Computed values

Calculations on a Zn atom (bonded to 4 O; 1.95 Å from the defect) at an O vacancy (charge +2; the missing O was bonded to 2 In, 1 Ga and 1 Zn; nearest metals Zn at 1.9 Å, Ga at 2.0 Å, In at 2.3 Å, In at 3.1 Å and In at 3.6 Å) in amorphous InGaZnO4 of low density (5.24 g/cm³) with DFT-r2SCAN (remark: such values missed their lab check; a learned potential made the glass; includes a lasting rearrangement of the glass) yield a ⁶⁷Zn quadrupolar coupling constant C_Q of 28.1 MHz and a ηQ of 0.63.